Calculated properties

the gas-phase dissociative ionization e⁻ + GeCpCl3 → GeCpCl2 + Cl⁺ + 2 e⁻ was studied in ωB97M-V//ωB97X-D3(BJ) (remark: not checked against measurements), where its thermochemical threshold energy at 0 K equals 16.93 eV.
Within B2GP-PLYP-D3(BJ)//ωB97X-D3(BJ), the gas-phase dissociative ionization e⁻ + Rh(EtCp)(C2H4)2 → Rh(C2H4)2 + EtCp⁺ + 2 e⁻ (remark: not checked against measurements; a ground state's spin is unsure) is found to have a thermochemical threshold energy at 0 K of 11.67 eV.